DFT results

- ScBC (space group P63/mmc): DFT-PBE theoretical density 4.19 g/cm³, cohesive energy of the solid 6.68 eV atom⁻¹, N(EF) 0.12 per eV per atom
- Cs2Hg3Se4 (space group Ibam): DFT-PBE theoretical density 6.28 g/cm³, energy relative to competing phases -26 meV atom⁻¹, cohesive energy of the solid 2.00 eV atom⁻¹ [measured: density 6.83 g/cm³ (orthorhombic, X-ray density)]
- PdIn3 (space group Cmcm, no. 63): DFT (r2SCAN) atomic volume 21.7 A^3/atom
- FeO(OH) (iron oxyhydroxide) (space group P2_13, no. 198): r2SCAN+U elastic shear modulus 99 GPa, Young's modulus E 250 GPa
- Nd3Ni2CuGa3 (space group P-62m, no. 189): DFT-PBE incompressibility 78 GPa
- BaPb2F6 (space group P3): HSEsol computed energy band gap 5.06 eV
- LiBF4 (lithium tetrafluoroborate) (space group P3_1, no. 144): hybrid DFT (HSE06) computed direct gap Eg^dir 10.35 eV
- LiBeP (space group F-43m, no. 216): DFT (r2SCAN) theoretical density 2.02 g/cm³, energy relative to competing phases 81 meV atom⁻¹, cohesive energy of the solid 3.51 eV atom⁻¹ [measured: LiBeP (anti-PbFCl type, P4/nmm): density 1.98 g/cm³]
- PdPtS2 (space group Pmmm, no. 47): hybrid DFT (HSE06) computed energy band gap 0.97 eV
- BaB2O3F2 (space group P6_3cm, no. 185): DFT-PBE net spin moment 0.00 μB per atom
- InF3 (indium fluoride) (space group R-3c, no. 167): r2SCAN+U computed energy band gap 5.13 eV [measured: band gap 8.2 eV]
- Rb2AgRuBr6 (space group P-3m1, no. 164): DFT (r2SCAN) atomic volume 32.8 A^3/atom